Calculated properties

1. Al₂MgS₄ (space group R3̄m): rev-vdW-DF2 bulk modulus B 42 GPa
2. Ta2Cr3Ni (space group R-3m): PET-OMat-S (machine-learned potential) bulk modulus B 217 GPa